DFT-r2SCAN gives the Ta_Cu–P_Cu defect pair in cubic copper (Fm-3m) (4.46 Å pair in a 108-site cell, parent sites 4.37 Å apart, 2 host atoms common to both first shells) (remark: this method missed its lab check on indium's pairs in Cu and Ag) a binding energy of the complex (positive if association is favoured) of 0.033 eV. r2SCAN with half a core hole predicts that an O atom (neighbours Ga at 1.84 Å (which has 5 O), Ga at 2.09 Å (6 O), In at 2.20 Å (5 O), Ga at 2.25 Å (4 O); 2.43 Å from the defect) at an O vacancy (charge 0; the missing O was bonded to 3 Ga; nearest metals Ga at 1.5 Å, Ga at 1.7 Å, Ga at 2.3 Å, Ga at 3.1 Å and Zn at 3.1 Å) in amorphous oxide with a metal composition of In:Ga:Zn = 1:4:1 (1 eV line broadening, absolute energy scale set by the measured peak of ZnO) (remark: not checked against measurements; a learned potential made the glass) has an O K-edge XAS peak cross-section (1st of 3 peaks) of 0.88 Mb, an oxygen K-edge photoabsorption cross section at peak 2 of 3 of 0.94 Mb and an O K-edge absorption cross section at the 3rd of 3 peaks of 1.22 Mb. r2SCAN-D4/SMD//B3LYP-D4 with 12 explicit outer waters gives the acid dissociation [La(NO3)(H2O)7]²⁺ ⇌ [La(NO3)(OH)(H2O)6]⁺ + H⁺ in water (ligand, in any protonation state: nitrate) (remark: the same calculation in ωB97M-V/SMD missed its lab check; the method's mean absolute error on like measurements is 2.6 log units) an ionisation constant pKa at 25 °C of 8.5. ωB97X-D3(BJ) predicts that the transition state of the gas-phase oxidative addition Ru(C6H6) + CH4 → RuH(C6H6)(CH3) (singlet path, step 2 of 2) (remark: spin-contaminated) has a C-H internuclear distance for the bond broken in going from reactants to products of 1.32 Å, a C-H MBO (bond broken on reaction) of 0.54, a Ru–C distance (bond formed in the reaction) of 2.23 Å, a Mayer bond order of the Ru–C bond formed in the reaction of 0.50, a Ru–H distance (bond formed in the reaction) of 1.66 Å and a Mayer bond order of the Ru–H bond formed in the reaction of 0.47. r2SCAN+rVV10 gives the band of the O-H stretch of hydrogen-bonded OH bonded to three Hf (one mode per cell) at the reacting site after the step O-H* + O-MoO2Cl* → (O)2MoO2* + HCl (earlier: MoO2Cl2 binds at O-H and loses Cl as HCl) on (-111) facet of monoclinic HfO2 hydroxylated to 2.3 terminal and 2.3 bridging OH sites per nm² (supercell cross-section 1.3 nm²) (remark: not checked against measurements; other bonds also changed, which the equation doesn't show; the product may have lower forms) an infrared intensity per cell for polarization perpendicular to the surface of 45 km/mol. HSE06 on r2SCAN+rVV10 geometries gives the polar Pca2₁ phase of Hf0.25Zr0.75O2 with 6.25 cat.% Ti (zero external stress, single Zr23Hf7Ti2O64 SQS cell, concerted ferroelectric switching by O migration across the cation layers via Pbcm) a theoretical E_gap (at the transition state) of 4.8 eV. DFT-PBEsol predicts that diffusion of the Si vacancy along the coincidence interface of Si-terminated CoSi2(111) with Ti(0001) (7:12 coincidence cell, rotation angle 10.9°, Ti strained by -2.2% and -2.2%) (remark: the same calculation in r2SCAN missed its lab check; an idealized interface; metastable, as the host can rebuild around the defect; not relaxed in its magnetic state; the interface was relaxed in a higher electronic state) has a migration energy along [-101] of 1.38 eV, a migration energy along [1-21] of 1.38 eV, a lowest-direction migration energy relative to bulk of -0.35 eV and a migration barrier in the easiest direction minus the bulk's, plus the segregation energy of -1.01 eV. r2SCAN+rVV10 gives the removal of one surface atom as SiO(g) on H-passivated 4H-SiC(000-1), one H on each outermost C, after 1.0 O per nm² have been taken up (0.98 nm^2 surface supercell) (remark: not checked against measurements; a rebuilt layer, which a real surface needn't reach; an upper bound; on the hexagonally stacked one of this polytype's two terraces) an energy required for removal at the least strongly held site found, any ligands being taken from the surface of 9.15 eV.